Calculated properties

| compound | space group | theory | energy of formation [eV per atom] |
|---|---|---|---|
| Al8N4P2SbAs | Pm | PBEsol | -0.55 |